Calculated properties

ordered SrPdAuSi₁.₅Ge₀.₅ in C2 was studied in r²SCAN, where its electronic DOS in a window of about ±0.4 eV centered on the Fermi energy equals 0.415 states/eV per atom, its highest zone-center phonon frequency of the computed cell equals 337.2 cm^-1 and its mixing energy relative to SrPdAuSi₂ and SrPdAuGe₂ in the I-4m2 structure equals -2.639 meV/atom. Mo2SeTe3 in Pm (+3% uniaxial strain along [100], other dimensions held) was studied in r²SCAN+D3(BJ), where its average nearest-neighbor distance equals 2.647 Å, its distance from selenium to the closest atom in its first coordination shell equals 2.501 Å and its largest Se–ligand distance in the first coordination shell equals 2.532 Å. Within GGA-PBEsol, AlBP2 in Pmn21 (+2.25% uniaxial strain along [100]) is found to have a minimum optical phonon frequency ω_min at the Γ point (imaginary modes negative) of 91.30 cm^-1, a κl,avg (300 K) of 54.86 W/mK and an orientation-averaged phonon thermal conductivity at 300 K for isotopically pure material of 55.51 W/mK. Within WC, WPtNi₂ in I-4m2 (remark: doubtful: it includes the strain energy of another functional's geometry) is found to have a heat of formation of -0.20 eV atom⁻¹. Within HSE06, AgInRuH₆ in P312 (on the lattice of KInRuH6) (remark: doubtful: this method may have relaxed the cell to another structure than the given one) is found to have a minimum optical phonon frequency ω_min at the Γ point (imaginary modes negative) of -95.24 cm^-1. TaNb3Au6 in Amm2 was studied in LDA (remark: doubtful: it includes the strain energy of another functional's geometry), where its mixing energy relative to Nb₂Au₃ and Ta₂Au₃ in the I4/mmm structure equals -1.475 meV/atom. Within HSE12, WMn2Ga in Fm-3m (remark: without LO-TO splitting) is found to have a highest optical phonon frequency at Γ of 219 cm^-1. Within GGA-PBEsol, InGa₅Sb₄As₂ in P1 is found to have a Hill-averaged shear modulus GH of 30.55 GPa, an E_VRH of 77.12 GPa, a Poisson's ratio (Hill) of 0.262, an empirical Vickers hardness estimate of 4.613 GPa, a longitudinal wave velocity of the polycrystalline aggregate of 4.130 km/s and a S-wave velocity of the polycrystalline material of 2.345 km/s. Within HSE06, Be₂CdZn₂S₅ in R3m (at 12 GPa) is found to have a calculated Eg (direct) of 3.401 eV. Within r²SCAN, IrCd2 in Fm-3m is found to have a c44 of 25.10 GPa, a Poisson's ratio (Hill) of 0.389, a longitudinal wave velocity of the polycrystalline aggregate of 3.559 km/s, a S-wave velocity of the polycrystalline material of 1.516 km/s and an elastic-constant Debye temperature TD of 184.3 K. Ca₂MgY₃Te₃Se₃ in Cm was studied in GGA-PBEsol, where its electronic DOS in a window of about ±0.4 eV centered on the Fermi energy equals 0.421 states/eV per atom, its Hill-averaged shear modulus GH equals 32.86 GPa, its E_VRH equals 83.04 GPa, its highest zone-center phonon frequency of the computed cell equals 207.3 cm^-1, its mixing energy relative to CaYTeSe and MgYTeSe in the R3m structure equals 8.410 meV/atom and its Poisson's ratio (Hill) equals 0.264. Within mBEEF, Co₄CuAgAl₂ in Cmmm (+1.5% biaxial strain in the (001) plane) is found to have a calculated band gap Eg of 0.00 eV. SrGe2Br6 in C2/m was studied in rVV10, where its directionally averaged hole effective mass (harmonic mean) equals 1.148 m_0. AlSbSe₃ in C2/m was studied in rVV10, where its minimum optical phonon frequency ω_min at the Γ point (imaginary modes negative) equals 31.83 cm^-1. Pt2CdAl in P4/mmm was studied in PBEsol+SOC, where its heat of formation equals -0.70 eV atom⁻¹. Na₂Ga₂OSe₃ in C2 (-0.5% uniaxial strain along [010]) was studied in GGA-PBEsol, where its static dielectric constant κ equals 10.8.